First-principles data

| Crystal | Symmetry | Functional | Remark | ΔEf [eV atom⁻¹] |
|---|---|---|---|---|
| cubic spinel Zn2GeO4 | - | SevenNet-l3i5 (machine-learned potential) | - | -1.49 |
| orthorhombic Ca2MnO3 | Immm | r2SCAN+rVV10 | - | -2.82 |
| orthorhombic SnGeMo2O8 | Imm2 | r2SCAN meta-GGA | not the ground state | -1.89 |
| CaHgBr2 | R-3m | DFT (PBEsol) | - | -1.55 |
| tetragonal CaLiBi | I4/mmm | HSE06 hybrid DFT | - | -0.78 |
| hexagonal MoRuGe | P-6m2 | HSE06 hybrid DFT | - | -0.19 |
| orthorhombic Nb3Ru4Al | Cmmm | AM05 | doubtful: it includes the strain energy of another functional's geometry | -0.34 |
| tetragonal ordered IrIn0.2Al0.8 | P4/mmm | DFT (PBEsol) | - | -0.76 |